First-principles data

r2SCAN with spin–orbit coupling run on K3Rh(C2O4)2Cl2·4H2O (space group C2/m, #12), valence-band holes (remark: The holes are so heavy that they may hop rather than move in bands, which the calculation assumes) finished: absolute Seebeck coefficient S(T = 600 K) at doping level N = 1e+18 cm⁻³ = 765 μV K⁻¹, absolute Seebeck coefficient S(T = 600 K) at doping level N = 1e+19 cm⁻³ = 567 μV K⁻¹, absolute Seebeck coefficient S(T = 600 K) at doping level N = 1e+20 cm⁻³ = 368 μV K⁻¹, absolute Seebeck coefficient S(T = 600 K) at doping level N = 1e+21 cm⁻³ = 169 μV K⁻¹
DFT-r2SCAN run on YMgIn (space group P-62m, #189) finished: room-temperature resistivity = 36.0 μΩ-cm
r2SCAN with spin–orbit coupling run on C12H24MgO2 (space group P-1, #2), valence-band holes (remark: The holes are so heavy that they may hop rather than move in bands, which the calculation assumes) finished: absolute Seebeck coefficient S(T = 600 K) at doping level N = 1e+18 cm⁻³ = 698 μV K⁻¹, absolute Seebeck coefficient S(T = 600 K) at doping level N = 1e+19 cm⁻³ = 500 μV K⁻¹, absolute Seebeck coefficient S(T = 600 K) at doping level N = 1e+20 cm⁻³ = 299 μV K⁻¹, absolute Seebeck coefficient S(T = 600 K) at doping level N = 1e+21 cm⁻³ = 76 μV K⁻¹
DFT-r2SCAN run on BaTa6O16 (space group Amm2, #38) (remark: signs depend on the cell's orientation) finished: second harmonic generation (SHG) coefficient d32 = 1.87 pm/V, second harmonic generation (SHG) coefficient d33 = -1.13 pm/V, second harmonic generation (SHG) coefficient d31 = 1.08 pm/V
DFT-r2SCAN run on HgBeSe2 (space group Pna21) (remark: signs depend on the cell's orientation) finished: piezoelectric matrix element e15 (stress-charge form) = 0.13 C/m², piezoelectric matrix element e24 (stress-charge form) = 0.16 C/m², piezoelectric matrix element e31 (stress-charge form) = 0.13 C/m², piezoelectric matrix element e32 (stress-charge form) = 0.14 C/m², piezoelectric matrix element e33 (stress-charge form) = -0.14 C/m²
r2SCAN with spin–orbit coupling run on ordered In0.5Al0.5N (space group Pmc21, #26), n-type carriers finished: absolute Seebeck coefficient S(T = 300 K) at doping level N = 1e+18 cm⁻³ = -290 μV K⁻¹, absolute Seebeck coefficient S(T = 300 K) at doping level N = 1e+19 cm⁻³ = -119 μV K⁻¹, absolute Seebeck coefficient S(T = 300 K) at doping level N = 1e+20 cm⁻³ = -32 μV K⁻¹
r2SCAN+rVV10 and r2SCAN run on β-HfNI finished: hole Fröhlich coupling constant = 1.05, E_bind of the hole polaron = 49 meV, m* (hole polaron) = 1.0 m0, average energy of the polar longitudinal-optic modes = 47 meV
r2SCAN+rVV10 run on Sr19In8N7 (space group Fm-3m, #225) (remark: has imaginary modes) finished: highest lattice vibrational frequency = 461 cm-1
DFT-r2SCAN run on La2ZnTi2O8 (space group P-4m2, #115), T = 300 K finished: a-axis lattice thermal conductivity of a single 100 nm grain = 5.4 W m-1 K-1, κL ∥ b (within one 100 nm grain) = 5.4 W m-1 K-1, κL ∥ c (within one 100 nm grain) = 2.1 W m-1 K-1
DFT-HSE06 run on La2SiO5 (space group C2/c, #15) finished: high-frequency dielectric constant ε∞ = 3.18, n = 1.78, linear birefringence = 0.044, normal-incidence reflectivity from ε∞ = 0.079, optical polarizability = 13.1 Å³ per formula unit; vs experimental value: La2SiO5 (P21/c): refractive index = 1.855 (at 589 nm, middle principal value)
DFT-r2SCAN run on Ti3NbN4 (space group Pm-3m, #221) finished: superconducting critical temperature Tc at μ* = 0.10 = 26 K, superconducting critical temperature Tc at μ* = 0.16 = 19 K
r2SCAN with spin–orbit coupling run on rhombohedral Sb2Te3 (space group R-3m) (remark: The undoped crystal's own electrons and holes change the coefficient by 10 μV/K or more up to 10¹⁸ per cm³ at 300 K, up to 10¹⁹ at 600 K and up to 10²⁰ at 900 K, and the second set's often at heavier doping and lower temperature too. Those values hang on the gap, and on giving electrons and holes the same relaxation time. r2SCAN usually makes a gap too narrow. HSE06 gives these bands a gap of 0.05 eV) finished: intrinsic electron or hole concentration at 300 K = 4.7e+17 per cm³, intrinsic electron or hole concentration at 600 K = 6.7e+18 per cm³, intrinsic electron or hole concentration at 900 K = 2.5e+19 per cm³